Calculated properties

Q: What does r2SCAN meta-GGA give for chromium orthoniobate (Cmmm) (+2.25% uniaxial strain along [010])?
A: The largest single-site spin moment (m$_{max}$) is 2.843 μB.

Task: estimate the r2SCAN meta-GGA result for CuF$_6$FeSr (P$\bar{3}$1c).
Answer: largest single-site spin moment (m$_{max}$) 4.010 μB